Simulation summary

Crystal; System; Theory; Remark; Highest hydrogen mode frequency, harmonic [cm⁻¹]; Bader charge on H [e]
H at an interstitial site in low-density amorphous InGaZnO4, ρ = 5.53 g cm⁻³; charge -1, with H bonded to Zn at 1.63 Å, In at 1.98 Å, and 2.49 Å from the nearest O; r2SCAN; "a learned potential made the glass; this method's wavenumbers just missed their lab check"; 1517; -0.41